Calculated properties

DFT (PBEsol) gives hexagonal Y3NiIn3Sn2 (P-62m) a formation energy from the elements of -0.62 eV/atom.
HSE06 hybrid DFT predicts that a (11-20)-oriented trigonal CoCu3Al6 surface (P3m1) (4.1 Å slab) has a vacuum work function of 4.57 eV.
DFT (PBEsol) predicts that orthorhombic Pt5Zn2Al (Pbam) has a D(E) averaged from about 0.4 eV below to about 0.4 eV above EF of 0.380 states/eV per atom, a G_VRH of 68.79 GPa, a Young's modulus (Voigt–Reuss–Hill average) of 187.0 GPa, a ν_VRH of 0.359, a longitudinal acoustic velocity (polycrystalline average) of 4.368 km s⁻¹ and an aggregate shear-wave velocity VS of 2.046 km s⁻¹.
B3LYP gives a sulfur-for-oxygen substitution (2-fold site) in monoclinic Ni2V2O7 (C2/m) (1 out of 21) a theoretical largest eigenvalue gap in the neighborhood of the Fermi level of 2.642 eV, a theoretical energy separation between the highest filled and lowest empty states of 2.642 eV, a cell spin magnetic moment of 12 μ_B and a maximum local spin moment of 1.736 μ_B.
HSE06 hybrid DFT gives a tin-for-antimony substitution (site 2 of 3) in monoclinic In6Ga2As5Sb3 (Cm) (1 out of 6) a substitutional energy of 1.08 eV.
r2SCAN meta-GGA gives a neutral Cu vacancy (next to 4 Cu, 2 Ge and 6 Zn) in Cu6Zn5Ge (P2/m) (24-atom cell) a D(E) averaged from about 0.4 eV below to about 0.4 eV above EF of 0.251 states/eV per atom.
HSE06 hybrid DFT gives a (010)-oriented monoclinic CoPS surface (P2_1/c) (10.7 Å slab) an IP of 5.48 eV.
MACE-MPA-0 (machine-learned potential) predicts that Ni substituting for Co in Sc3Co2Ga (P4/mmm) (1 in 8) has a substitutional energy of -0.27 eV.
r²SCAN+D4 gives monoclinic Ba2AuN2 (C2/c) a mean atomic volume of 24.5 A^3/atom.
MACE-MPA-0 (machine-learned potential) gives monoclinic Mg2HfTi3O10 (Cm) a K0 of 148 GPa.
DFT (PBEsol) predicts that triclinic Cu4Ge2Se5S (P1) has a mean atomic volume of 20.6 A^3/atom.
DFT-LDA gives a (100) slab of HfPtPd2 (thickness ≈ 10 Å, indexed as {110} in the underlying tetragonal cell) a vacuum work function of 4.40 eV.